When NH overlayer on Ir(211) (lateral cell area: 1.09 nm²) is calculated with r²SCAN+rVV10//rev-vdW-DF2, the E_f per adsorbate at 14.6 nm⁻² (average, referenced to NH₃(g) and H₂(g)) is 0.64 eV and the E_f per adsorbate at 16.4 nm⁻² (average, referenced to NH₃(g) and H₂(g)) is 0.75 eV.

We ran ωB97M-V//ωB97X-D3(BJ) on the polar dissociation of an isolated CH₃CHF molecule to CH₃CF⁺ and H⁻ by electron impact (parent molecule: 1-fluoroethyl radical) (remark: not checked against measurements) and found that its thermochemical onset at 0 K is 11.86 eV.

When a substitutional As impurity at the O site in beta-Ga₂O₃ [C2/m, no. 12] (at the O site with 3 Ga neighbors (average distance 1.87 Å), spin moment 0 μB in the +1 charge state and 1 μB in the 0 charge state, with the 0 charge state in a metastable structure) is calculated with HISS (remark: one charge is never the lowest (negative U); the host also self-traps holes; such values missed their lab check), the PL FWHM (0 K, hole capture, initial charge 0) is 0.54 eV.

When a phosphorus–gallium divacancy in GaP (charge -3, spin 1/2, about Cs symmetry, nucleus: Ga with 3 P at 2.39 to 2.41 Å, with the most spin) is calculated with PBEsol on HSE06 geometries (remark: the isotropic part lacks core polarization), the ⁶⁹Ga isotropic hyperfine coupling is 2005 MHz and the Ga-69 dipolar hyperfine constant A_dip (A∥ = A_iso + 2A_dip) is 59.3 MHz.

We ran r2SCAN on Ti substituting for Al at the Σ5 (310)[001] symmetric tilt grain boundary in θ-CuAl₂ (1 solute atom per 0.91 nm²) (remark: not checked against measurements) and found that its ΔW_sep per solute atom (Rice-Wang), as-cleaved solute site, negative for embrittlement is 0.58 eV, its ΔW_sep (solute at its as-cleaved surface site) is 0.10 J m⁻² and its surface segregation energy from a substitutional site in bulk CuAl₂, solute left at its as-cleaved site (negative if bound) is 0.07 eV.

We ran r²SCAN+rVV10 on the reaction RuEt(CO)2* + H2 → RuH(CO)2* + C2H6 on methylated amorphous SiO2 (a model of SiOCH), with 2.8 Si-CH3 and 1.4 OH per nm², carrying the product of O-H* + RuCpEt(CO)2 → O-RuEt(CO)2* + CpH (1.45 nm² cell) (remark: one patch of a glass that a learned potential made; the slab may have a lower form) and found that its atoms-in-molecules (AIM) charge of the reacting Ru atom at the transition state is 0.96 e and its atoms-in-molecules (AIM) charge of the reacting C atom at the transition state is -0.12 e.

When a complex of an O interstitial and the H interstitial in InGaZnO₄ [P2/m, no. 10] (Ga and Zn ordered in rows, charge 0, spin 1/2, about C1 symmetry, nucleus: Ga with 4 O at 1.82 to 1.86 Å, 1.82 Å from the atom with the most spin) is calculated with PBEsol on HSE06 geometries (remark: this charge is never the stable one; the isotropic part lacks core polarization), the ⁶⁹Ga isotropic hyperfine coupling is -50.3 MHz and the Ga-69 dipolar hyperfine constant A_dip (A∥ = A_iso + 2A_dip) is 2.83 MHz.

When the Cl interstitial in Mo [Im3̄m, no. 229] (Cl at its preferred site, with 4 Mo in its coordination shell) is calculated with r2SCAN (remark: rough, from a coarse k-mesh), the V_rel is 19.6 Å³.

When the etch step (*N)3SiF + HF(g) + NH3(g) → (*N)2SiF2 + *NH + NH3(g) (HF breaking the Si-N back bond, with NH3 as the proton's relay) on a-Si₃N₄ with 4.3 NH₂/nm² and 4.3 NH/nm² (1.16 nm² slab cell, reaction at the Si with starting bonds of 1.60 Å to F and 1.73, 1.76 and 1.78 Å to N, of which the 1.73 Å one is cleaved) is calculated with rev-vdW-DF2//r²SCAN+rVV10 (remark: not checked against measurements; one patch of a glass that a learned potential made; one site of one small amorphous model; the surface is metastable, as it has a lower form), the co-adsorption energy of the two reactant molecules (negative if bound) is -1.50 eV and the rxn energy (sep. reactants → sep. products, best site found) is -1.84 eV.

When O diffusion into the Al/Sc-terminated Al₃Sc(111) surface (O_ads → O_sub for the weakest-bound of 9 adatoms per cell (10.3 atoms nm⁻²), minimum-energy sites, subsurface site taken within the first 2.15 Å, coadsorbates staying on the surface) is calculated with r²SCAN+rVV10 + harmonic transition-state theory on rescaled rev-vdW-DF2 geometries and vibrations (remark: not checked against measurements; the layer reconstructs the surface, and other reconstructions may be lower), the log10 of the rate coefficient in 1/s at 200 °C is -4.7, the log10 of the rate coefficient in 1/s at 300 °C is -1.6 and the log10 of the rate coefficient in 1/s at 400 °C is 0.6.

We ran ωB97M-V//PBE0-D3(BJ) on the gas-phase reaction InF3(NMe3) → InF3 + NMe3 (remark: this method missed its lab check) and found that its bond dissociation enthalpy (BDE) at 298 K is 163.5 kJ/mol, its G(products) − G(reactants) at 298 K and 1 bar is 117 kJ/mol, its G(products) − G(reactants) at 500 K and 1 bar is 83 kJ/mol and its G(products) − G(reactants) at 700 K and 1 bar is 50 kJ/mol.

We ran r2SCAN on an In atom (neighbours O at 2.08, 2.10, 2.19, 2.23, 2.25 and 2.30 Å; nearest metal Ga at 3.02 Å; 5.0 Å from the defect) at an O vacancy (charge +1; the missing O was bonded to 1 Ga and 2 Zn; nearest metals Zn at 1.7 Å, Ga at 1.7 Å, Zn at 2.3 Å, Zn at 2.6 Å and Ga at 3.3 Å) in amorphous In-Ga-Zn oxide (In:Ga:Zn = 1:3:6) (remark: not checked against measurements; a learned potential made the glass; this method's Ga and In couplings were 30 to 70% too small in two measured radicals; the isotropic part lacks core polarization; this form is never the stable one in HSE06) and found that its isotropic hyperfine parameter a for In-115 is 26.1 MHz, its principal ¹¹⁵In hyperfine coupling constant of least magnitude is 24.8 MHz, its principal value of A(¹¹⁵In) with the second-largest magnitude is 25.1 MHz and its ¹¹⁵In HFCC (largest-magnitude principal component) is 28.4 MHz.

We ran detailed balance with unit sticking on RPBE//rev-vdW-DF2 on adsorbed IrI₃ on the Si-terminated (011) facet of IrSi (axes chosen so that b < a < c) (remark: the same calculation in rev-vdW-DF2 missed its lab check on binding energies) and found that its base-10 logarithm of the desorption rate constant in s⁻¹ at 200 °C is -17.9, its base-10 logarithm of the desorption rate constant in s⁻¹ at 300 °C is -11.5 and its base-10 logarithm of the desorption rate constant in s⁻¹ at 400 °C is -7.1.

When Re on B's site in h-BN [P63/mmc] is calculated with r²SCAN+rVV10 (remark: the spin is unsure), the unpaired-electron count n_unp at a net charge of +2 is 2, the unpaired-electron count n_unp at a net charge of +1 is 1, the unpaired-electron count n_unp at a net charge of 0 is 0.0, the unpaired-electron count n_unp at a net charge of -1 is 1, the Re site-projected magnetic moment inside the PAW augmentation sphere, defect charge +2 is 1.50 μ_B and the Re site-projected magnetic moment inside the PAW augmentation sphere, defect charge +1 is 0.77 μ_B.

When an isolated system of one neutral sulfur atom and one neutral krypton atom (most stable electronic state found, E = 0 for the dissociated atoms) is calculated with scalar-relativistic r²SCAN (remark: not checked against measurements), the V(r = 1.8 Å) is 3.694 eV, the V(r = 2 Å) is 1.764 eV, the V(r = 2.2 Å) is 1.169 eV, the V(r = 2.4 Å) is 0.942 eV, the V(r = 2.6 Å) is 0.445 eV and the V(r = 2.8 Å) is 0.194 eV.

When Pd₁₃Ga₅ [C2/m, no. 12] (r²SCAN geometry, b < c < a setting) is calculated with HSE06, the product of bulk resistivity and electron mean free path ρ0λ (constant λ, conductivity averaged over directions) is 22.1 ×10⁻¹⁶ Ω m².